DFT results

CuHgO2 [P21/c] / r2SCAN+U / density: 9.46 g/cm³ / energy above competing phases: 42 meV/atom
rhombohedral AsF5 [R32] / r2SCAN+rVV10 / density: 3.17 g/cm³ / energy above competing phases: 15 meV/atom / cohesive energy: 3.48 eV/atom
BaRu2Sb2 [I4/mmm] / r2SCAN / density: 7.86 g/cm³ / cohesive energy: 4.47 eV/atom / states at Fermi level: 0.321 per eV per atom
monoclinic La2MgNiO5 [P2_1/m] / r2SCAN+U / density: 6.00 g/cm³ / energy above competing phases: 60 meV/atom
rhombohedral CaVO2 [R-3m] / r2SCAN / density: 4.46 g/cm³ / energy above competing phases: 36 meV/atom / cohesive energy: 5.83 eV/atom
triclinic Bi2RuO5 [P-1] / r2SCAN+rVV10 / density: 8.61 g/cm³ / energy above competing phases: 50 meV/atom / cohesive energy: 4.51 eV/atom
orthorhombic V2Pd5Cu [Cmmm] / r2SCAN / density: 10.23 g/cm³ / energy above competing phases: 12 meV/atom / cohesive energy: 4.47 eV/atom / states at Fermi level: 0.64 per eV per atom
SrCa3Pb2Sn2Po6Te2 [Fmmm] / r2SCAN / density: 6.90 g/cm³ / energy above competing phases: 29 meV/atom / cohesive energy: 3.36 eV/atom
rhombohedral ScAs3Se6 [R3] / r2SCAN+rVV10 / density: 4.21 g/cm³ / energy above competing phases: 80 meV/atom / cohesive energy: 3.48 eV/atom
monoclinic WMo2N3 [C2/m] / r2SCAN / density: 10.57 g/cm³ / energy above competing phases: 16 meV/atom / cohesive energy: 6.12 eV/atom / states at Fermi level: 0.13 per eV per atom
rhombohedral W2O3 [R-3c] / r2SCAN+U / density: 11.84 g/cm³
tetragonal Fe6H [P4/mmm] / r2SCAN / density: 7.69 g/cm³ / energy above competing phases: 24 meV/atom / cohesive energy: 4.31 eV/atom / states at Fermi level: 0.51 per eV per atom
hexagonal BaCl2 [P-62m] / r2SCAN+rVV10 / density: 4.00 g/cm³ / energy above competing phases: -2890 meV/atom / cohesive energy: 4.64 eV/atom [observed: BaCl2 (Pnma): density = 3.9 g/cm³ (given as relative density), cohesive energy = 305.5 kcal/mol (experimental atomization energy per formula unit)]
SrZr2VN5 [Pnma] / r2SCAN+rVV10 / density: 5.90 g/cm³ / energy above competing phases: -24 meV/atom / cohesive energy: 6.39 eV/atom
triclinic Ca5VP4 [P-1] / r2SCAN / density: 2.47 g/cm³ / energy above competing phases: 101 meV/atom / cohesive energy: 4.03 eV/atom / states at Fermi level: 0.12 per eV per atom
Zr6MnRu3Zn2O2 [R-3m] / r2SCAN / density: 8.14 g/cm³ / energy above competing phases: 81 meV/atom / cohesive energy: 5.78 eV/atom / states at Fermi level: 0.51 per eV per atom
trigonal MoN [P3m1] / r2SCAN / density: 9.13 g/cm³ / cohesive energy: 5.71 eV/atom / states at Fermi level: 0.42 per eV per atom [observed: MoN (hexagonal): density = 9.18 g/cm³ (theoretical density)]
monoclinic V3(PO4)2 [C2/m] / r2SCAN+U / density: 4.25 g/cm³
TiWS4 [P63/mmc] / r2SCAN+rVV10 / density: 5.40 g/cm³ / energy above competing phases: 36 meV/atom / cohesive energy: 5.45 eV/atom / states at Fermi level: 0.15 per eV per atom
triclinic BaZnW2Te6 [P-1] / r2SCAN / density: 7.03 g/cm³ / energy above competing phases: 68 meV/atom / cohesive energy: 3.85 eV/atom / states at Fermi level: 0.16 per eV per atom
Ir2OS3 [Pbca] / r2SCAN+rVV10 / density: 9.27 g/cm³ / energy above competing phases: 86 meV/atom / cohesive energy: 5.12 eV/atom
orthorhombic SrY2BeO5 [Pnma], NM calculation / r2SCAN / density: 5.33 g/cm³ / cohesive energy: 6.45 eV/atom
trigonal Mg2Sc2Te5 [P-3m1] / r2SCAN+rVV10 / density: 4.39 g/cm³ / cohesive energy: 3.77 eV/atom
triclinic CoS [P1], NM calculation / r2SCAN+rVV10 / density: 5.59 g/cm³ / cohesive energy: 4.45 eV/atom / states at Fermi level: 0.389 per eV per atom [observed: CoS (P63/mmc): cohesive energy = 4.1 eV per atom; CoS (phase not stated): density = 5.45 g/cm³ (described as amorphous powder)]